HfN (space group Fm-3m), P trapped at a vacancy of N, P next to 6 Hf; r²SCAN; shortest P-Hf interatomic distance: 2.39 Å; distance from P to the nearest ideal N lattice site (vacant): 0.00 Å